DFT results

We ran HSE06 on Zr-doped monoclinic HfO2 (P21/c) with 50% of cation sites substituted (stress-free, one quasi-random Hf16Zr16O64 cell) and found that its mean static permittivity (at fixed strain) is 18.1, its lowest principal static permittivity (at fixed strain) is 15.2, its middle principal static permittivity (at fixed strain) is 18.6 and its highest principal static permittivity (at fixed strain) is 20.4.
When the polar Pca2₁ phase of HfO2 with 12.5 cat.% La and compensating vacancies on 3.12% of O sites ((001) film at 0% biaxial strain, one quasi-random Hf28La4O62 cell) is calculated with LDA (remark: not checked against measurements), the mean static permittivity (at fixed strain) is 24.6, the static permittivity normal to the film (at fixed strain) is 27.4, the mean optical permittivity is 5.09, the static permittivity along the long axis a (at fixed strain) is 21.8, the static permittivity along b (at fixed strain) is 24.6 and the static permittivity along the polar axis c (at fixed strain) is 27.4.
When the polar Pca2₁ phase of Hf0.25Zr0.75O2 with 3.12 cat.% Ca and compensating vacancies on 1.56% of O sites (stress-free, one quasi-random Zr24Hf7CaO63 cell) is calculated with PBEsol, the mean static permittivity (at fixed strain) is 25.4, the static permittivity along the long axis a (at fixed strain) is 21.9, the static permittivity along b (at fixed strain) is 27.2 and the static permittivity along the polar axis c (at fixed strain) is 27.1.
We ran LDA on ZrO2 with the monoclinic P21/c structure, Mg acceptors on 3.12% of the cation sublattice, O-site vacancies (1.56%) providing charge compensation (clamped to the polar phase's (001) plane at -2% biaxial strain, in its own lowest orientation, one quasi-random Zr31MgO63 cell) (remark: not checked against measurements) and found that its mean static permittivity (at fixed strain) is 18.1, its static permittivity normal to the film (at fixed strain, with its long axis along the film's normal and its twofold axis in the film's plane) is 15.6, its mean optical permittivity is 5.24, its lowest principal static permittivity (at fixed strain) is 15.4, its middle principal static permittivity (at fixed strain) is 19.0 and its highest principal static permittivity (at fixed strain) is 19.9.
When molybdenum-doped tetragonal ZrO2 (P42/nmc), 6.25% of cation sites occupied by Mo, with compensating vacancies on 3.12% of cation sites (stress-free, one quasi-random Zr29Mo2O64 cell) is calculated with LDA (remark: the same calculation in r2SCAN+rVV10 missed its lab check), the mean static permittivity (at fixed strain) is 39.7, the lowest principal static permittivity (at fixed strain) is 25.3, the middle principal static permittivity (at fixed strain) is 43.2 and the highest principal static permittivity (at fixed strain) is 50.6.
When O-deficient Sc-doped monoclinic HfO2 (P21/c), 6.25% of cations replaced by Sc, 1.56% of O sites vacant to balance the dopant and 3.12% more vacant and uncompensated (stress-free, one quasi-random Hf30Sc2O61 cell) is calculated with r2SCAN (remark: not checked against measurements), the mean static permittivity (at fixed strain) is 17.8, the mean optical permittivity is 4.91, the lowest principal static permittivity (at fixed strain) is 15.0, the middle principal static permittivity (at fixed strain) is 18.3 and the highest principal static permittivity (at fixed strain) is 20.0.
We ran LDA on t-phase Hf0.5Zr0.5O2 (P42/nmc) with 18.8% Dy (cation-site basis) and 4.69% compensating O vacancies (O-site basis) (stress-free, one quasi-random Hf13Zr13Dy6O61 cell) (remark: the same calculation in r2SCAN+rVV10 missed its lab check; the tetragonal cell is distorted, and is tetragonal only on average; nearer to cubic than to tetragonal) and found that its mean static permittivity (at fixed strain) is 28.2, its lowest principal static permittivity (at fixed strain) is 25.8, its middle principal static permittivity (at fixed strain) is 27.4 and its highest principal static permittivity (at fixed strain) is 31.4.
When 6.25% Si-substituted monoclinic HfO2, P21/c, with dopant layers occupying successive neighbouring cation planes perpendicular to c of the polar phase (stress-free, Hf30Si2O64 cell) is calculated with r2SCAN, the mean static permittivity (at fixed strain) is 17.2, the lowest principal static permittivity (at fixed strain) is 14.5, the middle principal static permittivity (at fixed strain) is 17.3 and the highest principal static permittivity (at fixed strain) is 19.9.
We ran PBEsol on Hf0.5Zr0.5O2 with the monoclinic P21/c structure, Be acceptors on 3.12% of the cation sublattice, O-site vacancies (1.56%) providing charge compensation (clamped to the polar phase's (111) plane at -2% biaxial strain, in its own lowest orientation, one quasi-random Zr16Hf15BeO63 cell) (remark: not checked against measurements; the monoclinic phase is strongly distorted) and found that its mean static permittivity (at fixed strain) is 22.6, its static permittivity normal to the film (at fixed strain, with its long axis at about 55° to the film's normal, its twofold axis at about 55° to the film's normal and the normal within its acute angle) is 22.8, its mean optical permittivity is 5.07, its lowest principal static permittivity (at fixed strain) is 17.1, its middle principal static permittivity (at fixed strain) is 22.2 and its highest principal static permittivity (at fixed strain) is 28.6.
We ran r2SCAN+rVV10 on Ge-doped monoclinic ZrO2 (P21/c) with 18.8% of cation sites substituted (stress-free, one quasi-random Zr26Ge6O64 cell) (remark: the monoclinic phase is strongly distorted) and found that its mean static permittivity (at fixed strain) is 20.1, its lowest principal static permittivity (at fixed strain) is 16.2, its middle principal static permittivity (at fixed strain) is 20.0 and its highest principal static permittivity (at fixed strain) is 24.2.
We ran r2SCAN on polar orthorhombic (Pca21) ZrO2 with Mg on 6.25% of the cation sites and compensating vacancies on 3.12% of the O sites ((001) film at +2% biaxial strain, one quasi-random Zr30Mg2O62 cell) (remark: not checked against measurements; the polar phase is strongly distorted; linear only in small fields) and found that its mean static permittivity (at fixed strain) is 34.1, its static permittivity normal to the film (at fixed strain) is 48.3, its static permittivity along the long axis a (at fixed strain) is 21.7, its static permittivity along b (at fixed strain) is 32.5 and its static permittivity along the polar axis c (at fixed strain) is 48.3.
We ran PBEsol on SrHfO3 in the perovskite structure with 1 Nb and 1 N substituting for Hf and O, respectively, per 8 f.u. (lowest arrangement found, stress-free, space group P1, pseudocubic axes a ≤ b ≤ c, single domain at 0 K and fixed strain) (remark: the same calculation in r2SCAN+rVV10 missed its lab check; the cell is polar, so this may be a frozen ferroelectric's response) and found that its mean static permittivity is 33.9, its static permittivity along a is 36.3, its static permittivity along b is 34.0 and its static permittivity along c is 31.3.
We ran HSE06 on the polar Pca2₁ phase of Hf0.5Zr0.5O2 with 6.25 cat.% Pb and compensating vacancies on 3.12% of O sites (stress-free, one quasi-random Hf15Zr15Pb2O62 cell) and found that its mean static permittivity (at fixed strain) is 23.9, its static permittivity along the long axis a (at fixed strain) is 21.7, its static permittivity along b (at fixed strain) is 24.3 and its static permittivity along the polar axis c (at fixed strain) is 25.6.
We ran r2SCAN+rVV10 on monoclinic (P21/c) HfO2 with La on 6.25% of the cation sites and Nb on 6.25% of the cation sites (clamped to the polar phase's (001) plane at +2% biaxial strain, in its own lowest orientation, one quasi-random Hf28La2Nb2O64 cell) (remark: not checked against measurements) and found that its mean static permittivity (at fixed strain) is 19.9, its static permittivity normal to the film (at fixed strain, with its long axis in the film's plane and its twofold axis in the film's plane) is 23.2, its mean optical permittivity is 4.67, its lowest principal static permittivity (at fixed strain) is 16.0, its middle principal static permittivity (at fixed strain) is 19.9 and its highest principal static permittivity (at fixed strain) is 23.9.
We ran HSE06 on t-phase (P42/nmc) HfO2 with Al and Si dopants on 6.25% and 3.12% of the cation sites and compensating vacancies on 1.56% of the O sublattice (stress-free, one quasi-random Hf29Al2SiO63 cell) (remark: the same calculation in r2SCAN+rVV10 missed its lab check; the tetragonal cell is distorted, and is tetragonal only on average) and found that its mean static permittivity (at fixed strain) is 28.8, its lowest principal static permittivity (at fixed strain) is 18.6, its middle principal static permittivity (at fixed strain) is 31.5 and its highest principal static permittivity (at fixed strain) is 36.3.
We ran PBEsol on a rutile TiO2 supercell (16 formula units) with 1 La and 1 Ta substituting for Ti atoms (lowest arrangement found, stress-free, space group P1, the ideal rutile cell's axes a ≤ b, single domain at 0 K and fixed strain) (remark: the same calculation in r2SCAN+rVV10 missed its lab check; the rutile cell is partly reconstructed; the rutile cell can't hold a distortion that may lower it; the cell is polar, so this may be a frozen ferroelectric's response; undoped rutile TiO2 comes out much too soft) and found that its mean static permittivity is 144, its static permittivity along a is 113, its static permittivity along b is 120 and its static permittivity along c is 198.
We ran r2SCAN+rVV10 with PBEsol's Born charges and ε∞ on anatase TiO2:Sc,H (1 Sc replacing Ti, 1 interstitial H, 16-formula-unit cell) (lowest arrangement found, stress-free, space group Pm, the ideal anatase cell's axes a ≤ b, single domain at 0 K and fixed strain) (remark: this method missed its lab check) and found that its mean static permittivity is 46.9, its static permittivity along a is 61.9, its static permittivity along b is 53.4 and its static permittivity along c is 25.6.
We ran LDA on t-phase HfO2 (P42/nmc) with 6.25% Er (cation-site basis) and 1.56% compensating O vacancies (O-site basis) (clamped to the polar phase's (111) plane at 0% biaxial strain, in its own lowest orientation, one quasi-random Hf30Er2O63 cell) (remark: the same calculation in r2SCAN+rVV10 missed its lab check; the tetragonal cell is distorted, and is tetragonal only on average) and found that its mean static permittivity (at fixed strain) is 30.9, its static permittivity normal to the film (at fixed strain, with its fourfold axis at about 55° to the film's normal) is 28.9, its lowest principal static permittivity (at fixed strain) is 21.5, its middle principal static permittivity (at fixed strain) is 32.0 and its highest principal static permittivity (at fixed strain) is 39.2.
When monoclinic (P21/c) HfO2 with La on 6.25% of the cation sites and Mo on 3.12% of the cation sites (stress-free, one quasi-random Hf29La2MoO64 cell) is calculated with r2SCAN+rVV10, the mean static permittivity (at fixed strain) is 19.0, the lowest principal static permittivity (at fixed strain) is 15.2, the middle principal static permittivity (at fixed strain) is 19.9 and the highest principal static permittivity (at fixed strain) is 22.0.
We ran r2SCAN on monoclinic (P21/c) HfO2 with N on 1.56% of the anion sites and F on 1.56% of the anion sites (stress-free, Hf32O62NF cell) and found that its mean static permittivity (at fixed strain) is 17.5, its lowest principal static permittivity (at fixed strain) is 14.6, its middle principal static permittivity (at fixed strain) is 18.2 and its highest principal static permittivity (at fixed strain) is 19.6.
When Y-Nb co-doped m-ZrO2 (P21/c), 6.25 cat% Y and 6.25 cat% Nb (clamped to the polar phase's (001) plane at 0% biaxial strain, in its own lowest orientation, one quasi-random Zr28Y2Nb2O64 cell) is calculated with r2SCAN+rVV10 (remark: not checked against measurements), the mean static permittivity (at fixed strain) is 20.7, the static permittivity normal to the film (at fixed strain, with its long axis along the film's normal and its twofold axis in the film's plane) is 16.9, the mean optical permittivity is 4.96, the lowest principal static permittivity (at fixed strain) is 16.5, the middle principal static permittivity (at fixed strain) is 22.3 and the highest principal static permittivity (at fixed strain) is 23.1.
We ran r2SCAN on HfO2 with the monoclinic P21/c structure, Gd acceptors on 12.5% of the cation sublattice, O-site vacancies (3.12%) providing charge compensation (clamped to the polar phase's (001) plane at 0% biaxial strain, in its own lowest orientation, one quasi-random Hf28Gd4O62 cell) (remark: not checked against measurements) and found that its mean static permittivity (at fixed strain) is 17.7, its static permittivity normal to the film (at fixed strain, with its long axis along the film's normal and its twofold axis in the film's plane) is 15.5, its mean optical permittivity is 4.47, its lowest principal static permittivity (at fixed strain) is 15.2, its middle principal static permittivity (at fixed strain) is 18.7 and its highest principal static permittivity (at fixed strain) is 19.1.
We ran HSE06 on tetragonal (P42/nmc) ZrO2 with Sm on 12.5% of the cation sites and compensating vacancies on 3.12% of the O sites (stress-free, one quasi-random Zr28Sm4O62 cell) (remark: the same calculation in r2SCAN+rVV10 missed its lab check; the tetragonal cell is distorted, and is tetragonal only on average; the cell is held, and may deform if free) and found that its mean static permittivity (at fixed strain) is 51.3, its lowest principal static permittivity (at fixed strain) is 30.2, its middle principal static permittivity (at fixed strain) is 33.7 and its highest principal static permittivity (at fixed strain) is 90.1.
When the polar Pca2₁ phase of Hf0.5Zr0.5O2 with 6.25 cat.% Al and compensating vacancies on 1.56% of O sites ((111) film at -2% biaxial strain, one quasi-random Hf15Zr15Al2O63 cell) is calculated with r2SCAN (remark: not checked against measurements; the polar phase is strongly distorted; linear only in small fields), the mean static permittivity (at fixed strain) is 30.6, the static permittivity normal to the film (at fixed strain) is 26.6, the static permittivity along the long axis a (at fixed strain) is 19.7, the static permittivity along b (at fixed strain) is 34.3 and the static permittivity along the polar axis c (at fixed strain) is 37.7.